Crystal; Symmetry; System; Theory; Remark; Result
Sc3RhCu2; -; (10-10) slab, slab thickness ca. 8 Å, Miller indices {211} in the underlying cubic lattice, Ni substitution at the outermost Cu positions; r²SCAN; -; theoretical electronic band gap 0.00 eV
YRuZn2; I4/mmm, tetragonal; point defect V_{Ru}^0, 32-atom host supercell, chemical potentials taken from the elemental phases; WC; doubtful: it includes the strain energy of another functional's geometry; defect formation energy 1.49 eV
BaRu2O6; P-31m, trigonal; -; GGA-PBEsol; -; "VRH shear modulus G 33.47 GPa; VRH-averaged elastic modulus E 90.03 GPa; C11 207.1 GPa; C12 135.1 GPa; C13 56.74 GPa; C33 89.56 GPa"
W3MoC4; P-6m2, hexagonal; -; PET-OMAD-S (machine-learned potential); without LO-TO splitting; highest phonon wavenumber at q = 0 (without LO–TO splitting) 758 cm-1
K8Na3Tl13; R-3m, rhombohedral; point defect V_{K}^0 (16-fold site), 24-site supercell; r²SCAN; doubtful: the average over energy may be far from the value at the Fermi level itself, and can even change the other way; D(E) averaged from about 0.4 eV below to about 0.4 eV above EF 0.488 states/eV per atom
W3Mo13; Amm2, orthorhombic; -; GGA-PBEsol; -; D(E) averaged from about 0.4 eV below to about 0.4 eV above EF 0.647 states/eV per atom
Ti4FeNi; P4/mmm; -; EAM (force field); -; volume per atom 15.2 A^3/atom
La3ScO6; Cmc21, orthorhombic; point defect H_{O} (site 1 of 4), 1 out of 24; GGA-PBEsol; doubtful: the cells may differ in a second way, such as a distortion that only some of them made, so their differences needn't come from the stated change; "theoretical largest gap near EF 3.347 eV; theoretical energy separation between the highest filled and lowest empty states 0.082 eV"
Ba4SnPbBi5; Pm; -; GGA-PBEsol; -; theoretical electronic band gap 0.00 eV
(010)-oriented NiTi surface; Pnma, orthorhombic; film 6.1 angstroms in thickness; mBEEF; doubtful: it includes the strain energy of another functional's geometry; E_surf 2.31 J/m^2
Pt2AgAuGa4; Pm, monoclinic; -; r2SCAN+SOC; doubtful: it includes the strain energy of another functional's geometry; heat of formation -0.41 eV per atom
(100)-oriented BaPd2SnSb surface; P4/nmm, tetragonal; film 9.3 angstroms in thickness; HSE; -; WF 3.87 eV
(100)-oriented SnTaO3 surface; C2, monoclinic; film 5.2 angstroms in thickness; HSE; -; VBM depth below vacuum 5.86 eV
NaLi4NBr2; R-3m, rhombohedral; -; MACE-MPA-0 (machine-learned potential); -; "C44 24.26 GPa; Hill-averaged Poisson ratio 0.222; polycrystalline longitudinal sound velocity 4.959 km/s; polycrystalline shear wave velocity 2.963 km/s; elastic Debye temperature θD 382.2 K"
Ba6Ga2O; P21/c, monoclinic; point defect Cs_{Ba} (site 1 of 3), 1 out of 24; HSE; -; D(E) averaged from about 0.4 eV below to about 0.4 eV above EF 0.767 states/eV per atom
Co2NiCu; I-4m2; neutral Co vacancy (site 1 of 2), 32-atom cell, from the pure elements; r²SCAN; -; defect formation energy 1.40 eV
(100)-oriented BaRuZnP surface; P4/nmm, tetragonal; film 7.9 angstroms in thickness; BEEF-vdW; -; WF 3.09 eV
(001)-oriented InTeS surface; P21/c, monoclinic; film 13.2 angstroms in thickness; HSE; -; conduction band minimum below the vacuum level 4.76 eV
Rb2ReFCl5; I4mm, tetragonal; point defect V_{Re}^0, 36-site supercell; r²SCAN; -; "net μ_spin per cell 5 μ_B; maximum atom-resolved spin moment 1.137 μ_B"
Pd5O8; F-43m, cubic; -; r²SCAN; -; volume per atom 12.7 A^3/atom
(101)-oriented BaAl2Te4 surface; P4/nbm, tetragonal; film 7.8 angstroms in thickness; WC; -; VBM depth below vacuum 5.09 eV
SnGe2Si5; P3m1, trigonal; point defect Ge_{i}^0, 48-site supercell; BEEF-vdW; -; D(E) averaged from about 0.4 eV below to about 0.4 eV above EF 0.218 states/eV per atom
SrCuTaS4; P21/m, monoclinic; -; GGA-PBEsol; -; "cell parameter a 5.614 angstrom; b 8.341 angstrom; length of lattice vector c 7.591 angstrom"
RhNi4CuAl6; Amm2, orthorhombic; -; r2SCAN-L; -; D(E) averaged from about 0.4 eV below to about 0.4 eV above EF 0.393 states/eV per atom
PdTaF6; C2/m; sheet, 1 layer; HSE06+D3(BJ); -; theoretical electronic band gap 0.00 eV
LaIrAs2; R-3m, rhombohedral; -; HSE; doubtful; D(E) averaged from about 0.2 eV below to about 0.2 eV above EF 0.034 states/eV per atom
HfTiIrAl8; I4/mmm; -; PET-OMat-S (machine-learned potential); -; volume per atom 16.7 A^3/atom
La3AgSnS7; P63, hexagonal; point defect Br_{S} (site 3 of 3), 1 out of 28; r2SCAN+D3(BJ); doubtful: it includes the strain energy of another functional's geometry; substitution energy E_sub 1.11 eV
RbAgO2; Pmmm, orthorhombic; point defect Ag_{i}^0, 32-site supercell; TASK; -; "net μ_spin per cell 1.005 μ_B; maximum atom-resolved spin moment 0.081 μ_B"
(001)-oriented Mg2PdSn2 surface; I41/amd, tetragonal; film 4.9 angstroms in thickness; N12; doubtful; D(E) averaged from about 0.2 eV below to about 0.2 eV above EF 0.572 states/eV per atom
Ca5MgTe4S2; C2/m, monoclinic; -; GGA-PBEsol; doubtful: the cell and its end members may not have kept one structure; mixing enthalpy with respect to C2/m Ca5MgS6 and C2/m Ca5MgTe6 49.15 meV per atom
Nb3Ni5Sb5; P1, triclinic; point defect Ti_{Nb} (site 1 of 2), 1 out of 6; r²SCAN; -; "cell parameter a 5.923 angstrom; b 7.168 angstrom; length of lattice vector c 7.195 angstrom; doped-site bond distance d_avg, averaged over the 4 nearest neighbours 2.479 angstrom; ΔV_atom/V_atom -0.320 %"